Simulation summary

Crystal, Space group, System, Theory, Surface formation energy [J/m^2]
HfPd2Au (110), P4/mmm, 9.7 Å film, r²SCAN, 1.37